Calculated properties

We ran r2SCAN+rVV10 on strontium palladium phosphide (Sr8Pd2P) (space group C2/m) and found that its number of 4d electrons per palladium atom in filled states is 9.7, its band center ε_4d − EF of occupied Pd states is -2.88 eV, its number of 3p electrons per phosphorus atom in filled states is 5.0 and its band center ε_3p − EF of occupied P states is -2.30 eV.

We ran r²SCAN on FrBi2F7 (space group Cmmm) and found that its number of 6s electrons per bismuth atom in filled states is 1.9, its barycentre of the filled part of the Bi 6s band referenced to the valence band edge Ev is -7.72 eV, its number of 6p electrons per bismuth atom in filled states is 0.9, its barycentre of the filled part of the Bi 6p band referenced to the valence band edge Ev is -4.65 eV, its number of 2p electrons per fluorine atom in filled states is 5.7 and its barycentre of the filled part of the F 2p band referenced to the valence band edge Ev is -3.28 eV.

We ran r²SCAN on intermetallic La2RhAg (space group R-3m) and found that its number of 4d electrons per silver atom in filled states is 9.8 and its band center ε_4d − EF of occupied Ag states is -5.16 eV.

When NaBa3Gd3Si6O20 (space group Ama2) is calculated with r²SCAN, the number of 3p electrons per silicon atom in filled states is 0.9, the barycentre of the filled part of the Si 3p band referenced to the valence band edge Ev is -3.78 eV, the number of 2p electrons per oxygen atom in filled states is 5.1 and the barycentre of the filled part of the O 2p band referenced to the valence band edge Ev is -2.07 eV.

When intermetallic V2CrPt9 (space group P4/mmm) is calculated with r²SCAN, the number of 3d electrons per vanadium atom in filled states is 3.7, the band center ε_3d − EF of occupied V states is -2.31 eV, the number of 3d electrons per chromium atom in filled states is 4.9, the band center ε_3d − EF of occupied Cr states is -1.95 eV, the number of 5d electrons per platinum atom in filled states is 8.9 and the band center ε_5d − EF of occupied Pt states is -3.84 eV.

When Fr2GeB4O9 (space group C2) is calculated with r²SCAN, the number of 4s electrons per germanium atom in filled states is 0.6, the barycentre of the filled part of the Ge 4s band referenced to the valence band edge Ev is -8.46 eV, the number of 4p electrons per germanium atom in filled states is 1.0, the barycentre of the filled part of the Ge 4p band referenced to the valence band edge Ev is -5.05 eV, the number of 2p electrons per boron atom in filled states is 1.1 and the barycentre of the filled part of the B 2p band referenced to the valence band edge Ev is -5.08 eV.

We ran r²SCAN on intermetallic Mo2CrRh9 (space group P4/mmm) and found that its number of 4d electrons per molybdenum atom in filled states is 5.0, its band center ε_4d − EF of occupied Mo states is -3.41 eV, its number of 3d electrons per chromium atom in filled states is 4.8, its band center ε_3d − EF of occupied Cr states is -1.99 eV, its number of 4d electrons per rhodium atom in filled states is 8.2 and its band center ε_4d − EF of occupied Rh states is -3.18 eV.

We ran r2SCAN+U on radium manganese tantalum oxide (Ra3MnTa2O9) (space group P-3m1) and found that its number of 3d electrons per manganese atom in filled states is 5.2, its barycentre of the filled part of the Mn 3d band referenced to the valence band edge Ev is -2.17 eV, its number of 5d electrons per tantalum atom in filled states is 2.4, its barycentre of the filled part of the Ta 5d band referenced to the valence band edge Ev is -4.05 eV, its number of 2p electrons per oxygen atom in filled states is 5.1 and its barycentre of the filled part of the O 2p band referenced to the valence band edge Ev is -2.71 eV.

When Ba6AsSe2Cl3 (space group C2/m) is calculated with r2SCAN+rVV10, the number of 4p electrons per selenium atom in filled states is 5.4, the band center ε_4p − EF of occupied Se states is -3.87 eV, the number of 3p electrons per chlorine atom in filled states is 5.8 and the band center ε_3p − EF of occupied Cl states is -6.66 eV.

When ZnMnSiO5 (space group P-1) is calculated with r2SCAN+U, the number of 2p electrons per oxygen atom in filled states is 5.1 and the barycentre of the filled part of the O 2p band referenced to the valence band edge Ev is -3.14 eV.

When intermetallic Ca5CuAu2 (space group Pbam) is calculated with r²SCAN, the number of 3d electrons per copper atom in filled states is 9.9, the band center ε_3d − EF of occupied Cu states is -3.22 eV, the number of 5d electrons per gold atom in filled states is 9.9 and the band center ε_5d − EF of occupied Au states is -4.75 eV.

When intermetallic YPtAuZn (space group R3m) is calculated with r²SCAN, the number of 4d electrons per yttrium atom in filled states is 2.2, the band center ε_4d − EF of occupied Y states is -2.97 eV, the number of 5d electrons per platinum atom in filled states is 9.2, the band center ε_5d − EF of occupied Pt states is -3.31 eV, the number of 5d electrons per gold atom in filled states is 9.7 and the band center ε_5d − EF of occupied Au states is -5.11 eV.

When MnPd2F8 (space group C2/c) is calculated with r2SCAN+U, the number of 3d electrons per manganese atom in filled states is 4.8, the barycentre of the filled part of the Mn 3d band referenced to the valence band edge Ev is -3.72 eV, the number of 4d electrons per palladium atom in filled states is 8.1, the barycentre of the filled part of the Pd 4d band referenced to the valence band edge Ev is -2.82 eV, the number of 2p electrons per fluorine atom in filled states is 5.6 and the barycentre of the filled part of the F 2p band referenced to the valence band edge Ev is -4.09 eV.

We ran r2SCAN+rVV10 on Ba2PdBi6 (space group P-3m1) and found that its number of 5p electrons per barium atom in filled states is 6.0, its band center ε_5p − EF of occupied Ba states is -14.08 eV, its number of 4d electrons per palladium atom in filled states is 9.3, its band center ε_4d − EF of occupied Pd states is -3.30 eV, its number of 6s electrons per bismuth atom in filled states is 1.9 and its band center ε_6s − EF of occupied Bi states is -10.88 eV.

We ran r²SCAN on strontium osmium phosphide (SrOs2P2) (space group I4/mmm) and found that its number of 5d electrons per osmium atom in filled states is 7.2, its band center ε_5d − EF of occupied Os states is -3.12 eV, its number of 3p electrons per phosphorus atom in filled states is 3.6 and its band center ε_3p − EF of occupied P states is -4.99 eV.

We ran r²SCAN on molybdenum chromium gallium carbide (MoCr3Ga2C2) (space group P3m1) and found that its number of 4p electrons per gallium atom in filled states is 2.2, its band center ε_4p − EF of occupied Ga states is -3.43 eV, its number of 2p electrons per carbon atom in filled states is 3.3 and its band center ε_2p − EF of occupied C states is -4.79 eV.

We ran r²SCAN on scandium tantalum sulfide (ScTa4S8) (space group P63/mmc) and found that its number of 3d electrons per scandium atom in filled states is 1.6, its number of 5d electrons per tantalum atom in filled states is 4.0, its number of 3p electrons per sulfur atom in filled states is 4.5 and its band center ε_3p − EF of occupied S states is -3.99 eV.

When titanium nickel nitride (Ti4NiN2) (space group Cmcm) is calculated with r²SCAN, the number of 3d electrons per titanium atom in filled states is 2.7, the band center ε_3d − EF of occupied Ti states is -2.47 eV, the number of 3d electrons per nickel atom in filled states is 8.8, the band center ε_3d − EF of occupied Ni states is -2.63 eV, the number of 2p electrons per nitrogen atom in filled states is 4.2 and the band center ε_2p − EF of occupied N states is -5.25 eV.

We ran r2SCAN+rVV10 on lithium lead bromide (LiPb2Br6) (space group Pnnm) and found that its number of 6s electrons per lead atom in filled states is 1.9, its band center ε_6s − EF of occupied Pb states is -6.68 eV, its number of 6p electrons per lead atom in filled states is 1.5, its number of 4p electrons per bromine atom in filled states is 5.4 and its band center ε_4p − EF of occupied Br states is -1.76 eV.

When PuSF (space group P4/nmm) is calculated with r²SCAN, the number of 6d electrons per plutonium atom in filled states is 1.3, the band center ε_6d − EF of occupied Pu states is -4.42 eV, the number of 5f electrons per plutonium atom in filled states is 5.2, the band center ε_5f − EF of occupied Pu states is -1.31 eV, the number of 3p electrons per sulfur atom in filled states is 4.5 and the band center ε_3p − EF of occupied S states is -3.22 eV.

We ran r2SCAN+rVV10 on LaPSe4 (space group P21/m) and found that its number of 5d electrons per lanthanum atom in filled states is 1.7, its number of 4f electrons per lanthanum atom in filled states is 0.2, its barycentre of the filled part of the La 4f band referenced to the valence band edge Ev is -1.16 eV, its number of 3p electrons per phosphorus atom in filled states is 3.0, its number of 4p electrons per selenium atom in filled states is 4.4 and its barycentre of the filled part of the Se 4p band referenced to the valence band edge Ev is -2.13 eV.

We ran r2SCAN+rVV10 on Tl2GeAs2Te6 (space group P-3) and found that its number of 5s electrons per tellurium atom in filled states is 1.8, its band center ε_5s − EF of occupied Te states is -10.94 eV, its number of 5p electrons per tellurium atom in filled states is 4.1 and its band center ε_5p − EF of occupied Te states is -2.43 eV.

We ran r²SCAN on Ca3NiCu2 (space group Pnma) and found that its number of 3d electrons per nickel atom in filled states is 9.1, its band center ε_3d − EF of occupied Ni states is -1.48 eV, its number of 3d electrons per copper atom in filled states is 9.9 and its band center ε_3d − EF of occupied Cu states is -2.96 eV.

We ran r2SCAN+rVV10 on PdGe2Te4 (space group R-3m) and found that its number of 4d electrons per palladium atom in filled states is 9.1, its band center ε_4d − EF of occupied Pd states is -4.07 eV, its number of 4s electrons per germanium atom in filled states is 1.8, its band center ε_4s − EF of occupied Ge states is -8.05 eV, its number of 4p electrons per germanium atom in filled states is 2.3 and its number of 5s electrons per tellurium atom in filled states is 1.8.